Simulation summary

* CuCdHgAs2O8 in P1: HSE06 average distance d_avg from Hg to the 5 nearest atoms 2.328 Å